NbWS₂Se₂ (P3m1, no. 156), +3% biaxial strain in the (0001) plane
functional: PBE+D3(BJ)
out-of-plane strain ε_⊥ for the (0001) orientation: -0.867 %

ordered Ge₀.₇₅Si₀.₂₅ (R3̄m, no. 166), +3% biaxial strain in the (0001) plane
functional: GGA-PBEsol
out-of-plane strain ε_⊥ for the (0001) orientation: -1.139 %

In3GaTe2S2 (P3m1), -0.75% biaxial strain in the (0001) plane
functional: r2SCAN+D3(BJ)
out-of-plane strain ε_⊥ for the (0001) orientation: 0.467 %

Ge₂VSbTe₅ (P3m1, no. 156), -0.8% biaxial strain in the (0001) plane
functional: rev-vdW-DF2
out-of-plane strain ε_⊥ for the (0001) orientation: 0.682 %

Pb₂W (P6₂22, no. 180), +2% biaxial strain in the (0001) plane
functional: GGA-PBEsol
out-of-plane strain ε_⊥ for the (0001) orientation: -1.591 %

Ga5PAs4 (R3m), +1% biaxial strain in the (0001) plane
functional: r²SCAN
out-of-plane strain ε_⊥ for the (0001) orientation: -0.431 %

TiSiC₂ (R3m, no. 160), -1.5% biaxial strain in the (0001) plane
functional: GGA-PBEsol
out-of-plane strain ε_⊥ for the (0001) orientation: 0.811 %

ZnSiN₂ (R3m, no. 160), +0.5% biaxial strain in the (0001) plane
functional: GGA-PBE
out-of-plane strain ε_⊥ for the (0001) orientation: -0.236 %

Al₃CuAg (P3m1, no. 156), -2.4% biaxial strain in the (0001) plane
functional: GGA-PBEsol
out-of-plane strain ε_⊥ for the (0001) orientation: 2.045 %

MoTaSe₄ (P6̄m2, no. 187), +2.4% biaxial strain in the (0001) plane
functional: rev-vdW-DF2
out-of-plane strain ε_⊥ for the (0001) orientation: -0.949 %

Mn₂SrAs₂ (P3̄m1, no. 164), -0.8% biaxial strain in the (0001) plane
functional: GGA-PBE
out-of-plane strain ε_⊥ for the (0001) orientation: 0.436 %

ordered GaTe₀.₅Se₀.₅ (P3m1, no. 156), +2.4% biaxial strain in the (0001) plane
functional: PBE+D3(BJ)
out-of-plane strain ε_⊥ for the (0001) orientation: -1.711 %

TiMnO₃-II, -1.5% biaxial strain in the (0001) plane
functional: r²SCAN
out-of-plane strain ε_⊥ for the (0001) orientation: 1.479 %

ordered Ga₀.₅Al₀.₅P (R3m, no. 160), -3% biaxial strain in the (0001) plane
functional: GGA-PBE
out-of-plane strain ε_⊥ for the (0001) orientation: 1.106 %

MoTiS₂Se₂ (P3m1, no. 156), +4.5% biaxial strain in the (0001) plane
functional: rVV10
out-of-plane strain ε_⊥ for the (0001) orientation: -2.341 %

Ga₂Rh₃La (P6/mmm, no. 191), -2% biaxial strain in the (0001) plane
functional: GGA-PBEsol
out-of-plane strain ε_⊥ for the (0001) orientation: 1.688 %